Simulation summary

| Crystal | System | Functional | Remark | Energy relative to the polar o-phase (Pca2_1) [meV per formula unit] |
|---|---|---|---|---|
| monoclinic (P21/c) HfO2 with La on 6.25% of the cation sites and compensating vacancies on 1.56% of the O sites, with the dopants filling adjacent cation planes in turn, normal to the polar phase's c axis | stress-free, Hf30La2O63 cell | DFT-LDA | not checked against measurements | -17.4 |
| monoclinic HfO2 (P21/c) containing Ta substituents at 12.5% of cation sites, with charge neutrality kept by cation vacancies at 3.12% of cation sites | stress-free, Hf27Ta4O64 SQS supercell, one configuration | DFT (PBEsol) | not checked against measurements | -65.9 |
| Gd:Hf0.5Zr0.5O2 in the antipolar Pbca phase, 6.25 cation% Gd, with compensating V_O on 1.56% of O sites | stress-free, Hf15Zr15Gd2O63 SQS supercell, one configuration | DFT (r2SCAN) | not checked against measurements | -8.7 |
| HfO2 in the antipolar Pbca structure with a cation-site Sn doping level of 18.8% | stress-free, Hf26Sn6O64 SQS supercell, one configuration | DFT-LDA | not checked against measurements | -15.5 |
| monoclinic (P21/c) ZrO2 with Al on 3.12% and Gd on 3.12% of cation sites and compensating vacancies on 1.56% of O sites | stress-free, Zr30AlGdO63 SQS supercell, one configuration | r²SCAN+rVV10 | not checked against measurements | -31.9 |
| antipolar orthorhombic (Pbca) ZrO2 with Lu on 12.5% of the cation sites and Ta on 12.5% of the cation sites | stress-free, one quasi-random Zr24Lu4Ta4O64 cell | DFT (r2SCAN) | not checked against measurements | -10.0 |
| tetragonal (P42/nmc) HfO2 co-doped with 6.25 at.% Al and 6.25 at.% Nb (cation basis) | stress-free, Hf28Al2Nb2O64 SQS supercell, one configuration | DFT-LDA | the same calculation in r2SCAN+rVV10 missed its lab check; the tetragonal cell is distorted, and is tetragonal only on average | 29.0 |
| Hf0.5Zr0.5O2:Ce (3.12 cat%) in the monoclinic P21/c phase | stress-free, Zr16Hf15CeO64 SQS supercell, one configuration | DFT (PBEsol) | not checked against measurements | -49.4 |
| antipolar orthorhombic (Pbca) ZrO2 with Ce on 9.38% of the cation sites | stress-free, one quasi-random Zr29Ce3O64 cell | DFT-LDA | not checked against measurements | -7.4 |
| Yb:Hf0.5Zr0.5O2 in the antipolar Pbca phase, 18.8 cation% Yb, with compensating V_O on 4.69% of O sites | stress-free, Hf13Zr13Yb6O61 SQS supercell, one configuration | DFT (PBEsol) | not checked against measurements; the polar phase is strongly distorted; a more distorted form of the stress-free antipolar phase is lower | -3.4 |
| neodymium-doped o-HfO2 (Pbcn), dopant content 6.25% of cation sites, compensating oxygen-vacancy content 1.56% of oxygen sites | stress-free, Hf30Nd2O63 SQS supercell, one configuration | DFT (PBEsol) | not checked against measurements | 78.2 |
| ZrO2 in the monoclinic P21/c phase, Y substituting on 6.25% of cation sites and F on 3.12% of anion sites | stress-free, Zr30Y2O62F2 SQS supercell, one configuration | r²SCAN+rVV10 | not checked against measurements | -25.8 |